Simulation summary

compound  space group  case  theory  remark  Ta defect site moment along the supercell's total magnetic moment [Bohr magnetons]
CoSi  P213, no. 198  tantalum incorporated on the cobalt sublattice (Ta_Co)  RPBE  it's magnetic in only some functionals  0.00